Within r2SCAN, the 197Au Mössbauer spectrum of Ba₂Pt₄AuAs₃ in P4̄m2 is found to have a Mössbauer quadrupole splitting of gold of 1.02 mm/s, a main component V_zz of the EFG tensor at Au of 9.66 ×10²¹ V/m² and an Au-site field-gradient asymmetry parameter of 0.00.